DFT results

Calculations on Y₃PS₂(11-20) (P-3m1) (thickness t = 7.8 Å) with MS-PBEl yield a work function φ of 2.7 eV. With r²SCAN, we obtain for a Cl_S center (next to 3 In and 1 Mg) in In₄MnMgS₈ (R3m) (substituted fraction x = 1/16) (remark: not the ground state) a ΔE_sub of 0.1 eV. With PBEsol, we obtain for Ba7Sr4Ca (P-3m1) a volume of 54 Å³/atom. With BEEF-vdW, we obtain for Br substituting for S (site 3 of 8) in NbSn3S8 (P3m1) (1 in 24) (remark: doubtful: the cells may differ in a second way, such as a distortion that only some of them made, so their differences needn't come from the stated change) a ΔE_sub of 0.1 eV. With SCAN+rVV10, we obtain for ZrZn₂F₈(0 0 1) (C2/m) (thickness t = 8.5 Å) an electron affinity (EA) of 3.2 eV. With HSEsol, we obtain for gadolinium orthoniobate(1 1 0) (C2/c) (thickness t = 9.6 Å) (remark: doubtful: it includes the strain energy of another functional's geometry) a surface energy γ of 1.2 J m⁻². With PBEsol, we obtain for an As_Mg center in magnesium aluminum oxide (Cmcm) (substituted fraction x = 1/6) a net spin magnetisation per cell of 1 Bohr magnetons and a highest spin moment of any atom of 0.273 Bohr magnetons. Calculations on HgCd₃Ca₄Ge₄ (I-42m) with r²SCAN yield a volume of 24 Å³/atom.